Q: What does r2SCAN+SOC give for CuPtAg4 (space group C2/m)?
A: The density of states within about 0.2 eV of the Fermi energy is 0.305 states/eV per atom.

Q: What does PBEsol+SOC give for PtZnZr (space group P-62m)?
A: The calculated band gap E<sub>g</sub> is 0.00 eV.